Calculated properties

r²SCAN gives a neutral vacancy on the bromine sublattice in TlGeF2Br (P-1, triclinic) (vs. pure elements, 30 atoms/cell) (remark: doubtful: it includes the strain energy of another functional's geometry) a formation energy of 3.0 eV.
HSE predicts that a neutral vacancy on the sulfur sublattice in YAlO2S (P4mm, tetragonal) (vs. pure elements, 40 atoms/cell) has a formation energy of 4.8 eV.
MS0 predicts that a neutral vacancy on the thallium sublattice in RbTlClBr (P4/mmm, tetragonal) (vs. pure elements, 32 atoms/cell) (remark: doubtful: it includes the strain energy of another functional's geometry) has a formation energy of 2.2 eV.
HSE predicts that a neutral vacancy on the copper sublattice (site 2 of 3) in Sr2Cu4AlGe3 (P-4m2, tetragonal) (vs. pure elements, 30 atoms/cell) (remark: doubtful: it includes the strain energy of another functional's geometry) has a formation energy of 1.2 eV.